First-principles data

We ran LAK on r2SCAN geometries on an O atom (neighbours In at 2.09 Å (which has 6 O), In at 2.14 Å (5 O), In at 2.22 Å (5 O); 2.62 Å from the defect) at interstitial H (charge -1; as H on metal; nearest metals Zn at 1.7 Å, In at 2.0 Å, Zn at 2.5 Å, In at 3.1 Å and In at 3.3 Å) in amorphous In-Zn oxide (In:Zn = 2:1) (remark: such values missed their lab check; a learned potential made the glass; usually not the lowest form at this charge; includes a lasting rearrangement of the glass) and found that its ¹⁷O quadrupolar coupling constant C_Q is 3.86 MHz and its electric-field-gradient (EFG) asymmetry η is 0.23.